Calculations on trigonal MoNbS$_{3}$Se (space group P3m1, #156) with r²SCAN+rVV10 yield a formation energy per atom of -1.09 eV/atom.